DFT results

| formula | symmetry | system | functional | remark | result | observed |
|---|---|---|---|---|---|---|
| Be$_{17}$Hf$_2$ | R$\bar{3}$m, no. 166 | - | DFT (r2SCAN) | - | enthalpy of formation -0.24 eV/atom | - |
| MgB2C2 | Pnnm | - | r2SCAN+rVV10 | - | enthalpy of formation -0.23 eV/atom | - |
| LaCu | Pnma | - | DFT (r2SCAN) | - | volume per atom 24.6 Å³/atom | - |
| strontium tungstate (SrWO$_4$) | P2$_1$/c, no. 14 | - | hybrid DFT (HSE06) | - | calculated minimum direct band gap 5.44 eV | - |
| AlAuTi(0001) surface | P6$_3$/mmc, no. 194 | - | DFT (r2SCAN) | - | surface energy 1.47 J/m^2 | - |
| Ag$_3$Pd$_2$Li(100) surface | Cmmm, no. 65 | - | DFT (r2SCAN) | - | electron work function 4.32 eV | - |
| BaNi4O8 | P-1 | - | r2SCAN+U | - | net magnetic moment μ 0.00 μB/atom | - |
| FeBi$_7$Sb$_{24}$Se$_{48}$ | Cm, no. 8 | - | r2SCAN+rVV10 | the magnetic order is undecided | largest atomic magnetic moment 3.63 μ_B; saturation magnetization 0.00 T; energy of the lowest non-ferromagnetic order relative to the ferromagnetic state -1 meV per magnetic atom | - |
| ZB indium arsenide | - | interstitial Li (Li$_\text{i}$) | the study of a defect (r2SCAN+rVV10, against HSE06's band edges) | - | defect formation energy at mid-gap under the most favorable growth conditions -0.26 eV; interstitial formation energy at mid-gap (elemental reference) -1.18 eV | - |
| AlGeTe(0001) surface | R$\bar{3}$m, no. 166 | - | r2SCAN+rVV10 | - | electron affinity at the semilocal level 3.63 eV; semilocal ionization energy 4.46 eV | - |
| TcW$_{18}$Zn$_{17}$N$_{36}$(001) surface | Cm, no. 8 | - | DFT (r2SCAN) | perhaps lowered by a distortion | surface energy 1.73 J/m^2 | - |
| strontium scandate (SrSc$_2$O$_4$) | Cmcm, no. 63 | - | r2SCANh | - | volume per atom 12.5 Å³/atom | - |
| Li4MgHg | P-3m1 | (10-13) surface | DFT (r2SCAN) | - | surface energy 0.64 J/m^2 | - |
| Ir$_2$Sc$_2$O$_7$ | Fd$\bar{3}$m, no. 227 | - | DFT (r2SCAN) | - | volume per atom 10.9 Å³/atom | - |
| AlScMgO$_4$(001) surface | P2/m, no. 10 | - | DFT (r2SCAN) | - | ionisation energy 6.92 eV | - |
| TiO2(B) | C2/m | - | DFT (r2SCAN) | - | enthalpy of formation -3.33 eV/atom | TiO2 (phase not stated): formation enthalpy -944.7 kJ/mol (298 K) |
| BeCd$_4$Te$_5$ | I$\bar{4}$, no. 82 | - | the study of doping limits (r2SCAN+rVV10, against HSE06's band edges) | - | E$_{CBM}$ − E$_{pin}$ for n-type doping 0.20 eV; p-type dopability limit above the valence band edge -0.37 eV; lower of the n-type and p-type doping limits -0.37 eV | - |
| Cu$_8$Ag$_{16}$P$_8$SeS$_{31}$ | P1, no. 1 | - | r2SCANh | - | net magnetic moment μ 0.00 μB/atom | - |
| Mg4Hg11NiS16 | Fmm2 | (010) surface | r2SCAN+rVV10 | - | surface energy 0.47 J/m^2 | - |
| cadmium tin phosphide chalcopyrite(110) surface | - | - | the study of adsorption in HSE06+D4 (starting from r2SCAN's structures) | - | adsorption energy E$_{ads}$ of CO calculated using HSE06 with the D4 dispersion correction -0.70 eV | - |
| SnAc$_2$Te(100) surface | I4$_1$/amd, no. 141 | - | r2SCAN+rVV10 | - | electron work function 3.38 eV | - |
| V$_5$GeSi$_2$ | I4/mcm, no. 140 | - | DFT (r2SCAN) | - | volume per atom 13.2 Å³/atom | - |
| BeZnGe$_2$N$_4$ | Pc, no. 7 | - | hybrid DFT (HSE06) | - | calculated minimum direct band gap 3.99 eV; calculated band gap in the presence of spin-orbit coupling 3.99 eV | - |
| Ti$_2$Ga$_2$O$_7$(301) surface | P2/m, no. 10 | - | DFT (r2SCAN) | - | surface energy 0.94 J/m^2 | - |
| Ca8Zn4Ge5Si3O28 | P1 | - | r2SCAN+rVV10 | - | density 4.05 g/cm3; energy relative to the most stable decomposition products 8 meV per atom; cohesive energy 5.56 eV/atom | - |
| Ca2Pd2Si | C2/c | - | r2SCAN+rVV10 | - | density 5.19 g/cm3; energy relative to the most stable decomposition products 27 meV per atom; cohesive energy 4.42 eV/atom; N(E$_F$) 0.51 per eV per atom | - |
| Sn$_2$NaTe$_3$ | C2/m, no. 12 | - | r2SCAN+rVV10 | - | bulk modulus B$_0$ 40 GPa | - |
| Cd$_3$IrLa$_3$ | Fd$\bar{3}$m, no. 227 | - | DFT (r2SCAN) | - | bulk modulus B$_0$ 57 GPa | - |
| YTe2S | Cmcm | - | r2SCAN+rVV10 | - | net magnetic moment μ 0.00 μB/atom | - |
| tin sesquioxide (Sn$_2$O$_3$) | R$\bar{3}$, no. 148 | - | DFT (r2SCAN) | - | bulk modulus B$_0$ 29 GPa | - |
| Ca$_3$Tl$_2$O$_6$(010) surface | Pbam, no. 55 | - | DFT (r2SCAN) | - | ΔE$_{ads}$(H$_2$O) at a metal/metalloid cation site -1.24 eV; ΔE$_{ads}$(CO) at a metal/metalloid cation site -0.32 eV; E$_{ads}$(CO) − E$_{ads}$(H$_2$O) on a metal or metalloid ion 0.92 eV | - |
| Ba2CdSe3 | Pnma | - | the study of doping limits (r2SCAN+rVV10, against HSE06's band edges) | - | E$_{CBM}$ − E$_{pin}$ for n-type doping 0.24 eV; p-type dopability limit above the valence band edge -0.26 eV; lower of the n-type and p-type doping limits -0.26 eV | - |